Calculated properties

## barium titanium oxide Ba3Ti4O9 (R-3m)
r2SCAN results
lattice constant a: 5.652 Å
lattice constant c: 22.91 Å

## YNi4Al (Cmmm), neutral Al-on-Y antisite, 36-atom cell, from the pure elements
HSE06 results
remark: doubtful: it includes the strain energy of another functional's geometry
defect formation energy: 1.8 eV

## TiAuAl intermetallic (P-6m2), (11-20) face, 8.7 Å film
MS-B86bl results
remark: doubtful: it includes the strain energy of another functional's geometry
surface energy: 1.7 J/m2

## iron aluminum silicide Fe6AlSi5 (Immm)
PET-OMat-S (machine-learned potential) results
remark: without LO-TO splitting
top optical phonon: 410 cm-1

## Sr2PtNi3Ge4 (P-4m2)
HSE12 results
density of states within about 0.4 eV of the Fermi level: 0.358 states/eV per atom

## HfAuIn intermetallic (P-6m2), (11-20) face, 9.3 Å film
r2SCAN results
theoretical band gap: 0.0 eV

## VMo6 intermetallic (R-3m), neutral vanadium-on-Mo antisite defect (next to 8 Mo), 28-atom cell, Mo-rich
r2SCAN+D3(BJ) results
defect formation energy: 0.2 eV

## ScNiCu (I4mm)
PBEsol+DMFT results
largest lasting moment of a d shell in the paramagnet: 0.102 μB
largest instantaneous moment of a d shell: 0.977 μB
mass enhancement of the quasiparticles: 1.175

## Mg7Sn intermetallic (I4/mmm)
MACE-MPA-0 (machine-learned potential) results
bulk modulus: 39 GPa

## V3C2 (R-3c), neutral C vacancy, 40-atom cell
PBEsol results
density of states within about 0.4 eV of the Fermi level: 0.576 states/eV per atom

## AuAlS2 (R-3m), neutral Au vacancy, 64-atom cell
MS1 results
theoretical widest gap near the Fermi level: 2.025 eV
theoretical gap between filled and empty levels: 0.000 eV

## In3AlPAs3 (Pm), neutral In self-interstitial (In_i), 32-atom cell, from the pure elements
mBEEF results
remark: doubtful: it includes the strain energy of another functional's geometry
defect formation energy: 3.6 eV

## In2GaSe2S (P3m1), P atom occupying a Se lattice site (PSe) (site 2 of 4), 1 in 16
r2SCAN+D3(BJ) results
net spin moment of the cell: 1 μB
largest spin moment on one atom: 0.278 μB

## MoCuAl10 intermetallic (P-1), neutral B interstitial defect (B_i), 36-atom cell
r2SCAN results
density of states within about 0.4 eV of the Fermi level: 0.421 states/eV per atom

## PdIn intermetallic (P6/mmm)
r2SCAN results
density of states within about 0.4 eV of the Fermi level: 0.384 states/eV per atom

## hafnium chromium nitride HfCrN (P4/nmm), Mn atom occupying a Cr lattice site (MnCr), 1 in 8
r2SCAN results
remark: doubtful: the cells may be in different spin or electronic states, so their differences needn't come from the stated change
density of states within about 0.4 eV of the Fermi level: 0.393 states/eV per atom
net spin moment of the cell: 1.054 μB